| crystal | symmetry | expt. | method | result |
|---|---|---|---|---|
| V8MgO20 | Pm, #6 | - | r2SCAN+U+rVV10 | elastic constant C11 121 GPa; elastic constant C12 56.3 GPa; elastic constant C13 24.1 GPa; elastic constant C22 204 GPa; elastic constant C23 32.3 GPa; elastic constant C33 58.8 GPa |
| MoWCa2O6 | C2/m, #12 | - | r2SCAN+U shifted to the HSE06 gap | n (λ = 589 nm, E at 19° to a) 2.40; refractive index n_b at 589 nm 2.45; 589 nm refractive index for polarization 55° off the c-axis 2.49 |
| CsC4O3N2H4I | P-1, #2 | - | DFT (r2SCAN) | elastic constant C44 10.5 GPa; elastic constant C55 3.0 GPa; elastic constant C66 4.2 GPa; elastic constant C14 -0.1 GPa; elastic constant C15 -0.8 GPa; elastic constant C16 1.2 GPa |
| C16H17F3N2O2 | P-1, #2 | - | r2SCAN+rVV10 shifted to the HSE06 gap | zero-frequency electronic refractive index 1.74; electronic part of the relative permittivity (ε_el) 3.02; index of refraction at 589 nm 1.81; double refraction at long wavelengths 0.311; double refraction for 589 nm light 0.423; Abbe number V_d 11 |
| MnYbFrSe3 | Cmcm, #63 | - | r2SCAN+rVV10 | J_s 0.25 T; spin polarization at the Fermi level 100 % |
| AuScGe | F-43m, #216 | - | DFT (r2SCAN) | hydrostatic pressure coefficient of the energy gap 8.0 meV/GPa; theoretical hydrostatic deformation potential of the gap (dE_g/dlnV) -0.86 eV; theoretical V(∂E_g^dir/∂V) -8.22 eV; bulk modulus under hydrostatic loading 108 GPa |
| SnAuPdRh | F-43m, #216 | - | DFT (r2SCAN) | N(E_F) 0.55 per eV per atom |
| C13H16BNO2 | C2/c, #15 | - | r2SCAN+rVV10 | O quadrupolar coupling constant C_Q (absolute value) 8.22 MHz; highest O NQR frequency 2.44 MHz; EFG V_zz (N) -0.85 ×10²¹ V/m²; electric field gradient asymmetry η at the nitrogen nucleus 0.48; N quadrupolar coupling constant C_Q (absolute value) 0.420 MHz; highest N NQR frequency 0.366 MHz |
| BiLa7 | Fm-3m, #225 | - | DFT (r2SCAN) | number of 5d electrons per lanthanum atom in filled states 2.3; centre of gravity of the occupied La 5d states with respect to the Fermi energy -0.98 eV; number of 4f electrons per lanthanum atom in filled states 0.1; centre of gravity of the occupied La 4f states with respect to the Fermi energy -0.67 eV; number of 6s electrons per bismuth atom in filled states 1.6; centre of gravity of the occupied Bi 6s states with respect to the Fermi energy -10.76 eV |
| Bi2Dy4S9 | Pnma, #62 | - | DFT (r2SCAN) | number of 5d electrons per dysprosium atom in filled states 1.8; number of 6s electrons per bismuth atom in filled states 2.0; centre of gravity of the occupied Bi 6s states with respect to the top of the valence band -10.09 eV; number of 6p electrons per bismuth atom in filled states 2.1; number of 3p electrons per sulfur atom in filled states 4.7; centre of gravity of the occupied S 3p states with respect to the top of the valence band -2.42 eV |
| Cs2SrN12 | Cmcm, #63 | - | DFT (r2SCAN) | r2SCAN gap without SOC 4.37 eV |
| NaCa3Sb2H | Immm | - | r2SCAN+rVV10 | average QTAIM atomic volume of Na 9.1 Å^3; average QTAIM atomic volume of Ca 15.5 Å^3; average QTAIM atomic volume of Sb 53.7 Å^3; average QTAIM atomic volume of H 13.5 Å^3 |
| Ga5CoTi | P4/mmm, #123 | - | DFT (r2SCAN) | theoretical band gap E_g 0.00 eV |
| In2Mg2Se5 | P-3m1, #164 | - | r2SCAN+rVV10 shifted to the HSE06 gap | index of refraction at 589 nm for light polarized perpendicular to the c-axis 2.63; RI at 589 nm (along c) 3.03 |
| Ga2Ir7La3 | R-3m, #166 | - | DFT (r2SCAN) | lightness (L*) 83; CIELAB a* (+ red, − green) 0.00; b* 5; CIE 1976 a,b chroma 5 |
| beta-Ca3N2 | - | Ca3N2 (α, anti-bixbyite, Ia-3): band gap 1.55 eV | GW (G₀W₀@r2SCAN) | theoretical band gap E_g 1.87 eV |